Calculated properties

In2Al4N3Sb3 (No. 156) by r2SCAN -> enthalpy of formation -0.06 eV atom⁻¹